First-principles data

Formula; System; Method; Remark; Activation energy from the adsorbed state [eV]; Energy of the transition state with respect to the separated reactants [eV]
2×1 reconstruction of Si(100) with one OH and one H coadsorbed on each dimer and OH at the same end of every dimer in a row; reaction O-H* + SiMe3(NMe2) → O-SiMe3* + HNMe2 (SiMe3(NMe2) = (dimethylamino)trimethylsilane), in-plane cell area 1.18 nm²; rev-vdW-DF2//r2SCAN+rVV10; r2SCAN+rVV10 missed its lab check on barriers; 0.55; -0.26